Computed values

NH3* → NH2* + H* on Rh(111) precovered with 7.9 NH/nm², 1.01 nm² surface supercell / r2SCAN+rVV10//rev-vdW-DF2 (remark: not checked against measurements; the layer rearranges into a higher form than its reference, and a lower one may exist; the slab's lower magnetic state isn't used) / ΔE_rxn (species adsorbed separately) 0.57 eV
reaction RuO(PhEt)* → Ru(PhEt)* + O* on Ru(10-11), PhEt: ethylbenzene / r2SCAN+rVV10//rev-vdW-DF2 (remark: this method puts whole depositions too far uphill) / ΔE_rxn (species adsorbed separately) -0.09 eV
the reaction ZnI* + H* → Zn* + HI* on Mo(110) / rev-vdW-DF2 (remark: this method puts whole depositions too far uphill; a bond is so stretched that an adsorbate may be little more than its pieces) / ΔE_rxn (species adsorbed separately) 2.19 eV
amorphous SiO2 with 4.1 OH/nm², reaction O-H* + Hf(MeCp)2Me(OMe) → O-Hf(MeCp)2Me* + MeOH (Hf(MeCp)2Me(OMe) = methoxo(methyl)bis(methylcyclopentadienyl)hafnium) at a full inhibitor layer of (dimethylamino)trimethylsilane (bound by SiMe3(NMe2) + H* → SiC3H9* + C2H7N; 2.8 per nm²), 1.45 nm² surface unit cell / r2SCAN+rVV10 (remark: not checked against measurements; a spectator ligand has slipped on or left its metal; one patch of a glass that a learned potential made; the slab has a lower form) / ΔEr for forming the adsorbed products from the non-interacting reactants 2.25 eV